Au1 Y1 (100) in Cmcm, #63, thickness t = 9.2 Å by HSE06 → density of states within about 0.2 eV of the Fermi level 0.455 states/eV per atom
La2 Rh1 (11-20) in R-3m, #166, thickness t = 6.4 Å by HSE06 → density of states within about 0.2 eV of the Fermi level 0.928 states/eV per atom